Calculated properties

Ba2SrSeO6 (R-3, no. 148) (lattice fixed to that of Ba2SrTeO6) was studied in DFT-HSE06, where its calculated min. direct gap equals 3.897 eV.
Cs3RbN6Br2 (P4) was studied in DFT-HSE06, where its calculated min. direct gap equals 5.242 eV.
MgZn4Se2Te3 (I-4m2) (+2.4% uniaxial strain along [001]) was studied in LAK, where its calculated min. direct gap equals 1.860 eV.
Within vdW-DF2, zircon-type ZrSiO4 ((110) in-plane biaxial strain of +1%) is found to have a calculated min. direct gap of 4.739 eV.